Computed values

Formula & Space group & Case & Theory & Remark & Result \\
\hline
clean rutile SnO$_2$(110) surface after O → 2 Cl exchange at 1.6 O sites per nm² & - & 1.29 nm² cell & r2SCAN+rVV10 & sensitive to the slab's thickness & mean net atomic charge (Bader) of added Cl with 2 Sn neighbors -0.55 e; mean Cl-Sn bond length for added Cl bonded to 2 Sn 2.487 Å \\
reaction Ru(dmpd)2* → Ru(CH3C(CH)CHC(CH2)CH3)(dmpd)* + H* on Ru(0001) precovered with 7.5 NH per nm² & - & 1.59 nm² cell, dmpd: 2,4-dimethylpentadienyl & harmonic transition-state theory on r2SCAN+rVV10//rev-vdW-DF2 & the same calculation in rev-vdW-DF2 missed its lab check on clean surfaces' barriers; the barrier may be too high, as the path starts above the reactants' lowest state; may be too fast, as any rise to the separated fragments isn't counted & log10 of the rate constant of the forward reaction in s⁻¹ at 200 °C 10.9; log10 of the rate constant of the forward reaction in s⁻¹ at 300 °C 11.2; log10 of the rate constant of the forward reaction in s⁻¹ at 400 °C 11.4; log10 of the unblocked reaction probability per gas-surface encounter at 300 °C (no blocking by the layer) -1.6 \\
a-Si:H (10% H, H$_{12}$Si$_{108}$ cell) & - & reaction Si-H + HF → Si-F + H2 of one molecule with one Si-H bond, lowest found in a search over such bonds & r2SCAN on r2SCAN+rVV10 geometries & barely checked against measurements; a learned potential made the glass; some cells of the glass have a lower form; probably about 0.2 eV too low, to judge by coupled cluster on molecules & E$_{TS}$ (vs. free gas + empty glass) 1.05 eV \\
surface-bound MoO(NH$_3$)Cl$_3$ on (001)-oriented, Mo/N-terminated beta-phase Mo$_2$N & - & - & rev-vdW-DF2 & - & Mo–O bond length in the adsorbate 1.86 Å \\
4H-silicon carbide & - & interstitial Mo atom, net spin 1 μB at charge +1 and 0 μB at charge 0 & r²SCAN & such barriers missed their lab check, and real ones can be far lower & height of the crossing point above the initial-state minimum in the configuration coordinate diagram, electron capture at q = +1 0.57 eV; ΔE$_b$ for e⁻ capture (Marcus), initial charge state +1 0.35 eV; classical barrier to hole trapping by the defect in charge state 0, from configuration-coordinate curves 0.85 eV; hole capture barrier from Marcus theory (initial charge state 0) 0.87 eV \\
gas-phase reaction ZrI4 → ZrI3 + I & - & - & a collision-limit estimate on PBE0-D3(BJ) & not checked against measurements & log10 of the upper limit to the high-pressure-limit rate constant (s⁻¹) at 200 °C -18.5; log10 of the upper limit to the high-pressure-limit rate constant (s⁻¹) at 300 °C -12.2; log10 of the upper limit to the high-pressure-limit rate constant (s⁻¹) at 400 °C -7.8 \\
an isolated pair of neutral Ca and Pt atoms & - & lowest electronic state found, relative to the separate atoms & scalar-relativistic LDA & not checked against measurements & energy relative to the separated atoms at R = 0.3 Å 8865.3 eV; energy relative to the separated atoms at R = 0.35 Å 5944.7 eV; energy relative to the separated atoms at R = 0.4 Å 4091.2 eV; energy relative to the separated atoms at R = 0.45 Å 2880.8 eV; energy relative to the separated atoms at R = 0.5 Å 2081.2 eV; energy relative to the separated atoms at R = 0.6 Å 1157.5 eV \\
α-aluminum oxide & #167 & C dopant on an Al site, charge +1, C relaxed off the site, no free-carrier scattering, 1e20 defects/cm³ & PBEsol (partly with r2SCAN force constants) + T-matrix and Boltzmann transport & the same calculation in r2SCAN missed its lab check on dopants that give free carriers; the defect's scattering is probably a little low & phonon thermal conductivity normal to the c-axis at 300 K 28.1 W m⁻¹ K⁻¹; lattice contribution to the thermal conductivity in the c direction at 300 K 28.1 W m⁻¹ K⁻¹ \\